## KMoO3 (space group Pm-3m), compare: mixture
RPBE results
band gap in RPBE: 0.00 eV

## ordered NiIn0.5Ga0.5 (space group No. 25), compare: mixture
RPBE results
band gap in RPBE: 0.00 eV